Computed values

DFT-PBE run on cubic InB₃P₄ (No. 215) finished: lowest optical phonon at the zone centre (negative if imaginary) = 129.1 cm⁻¹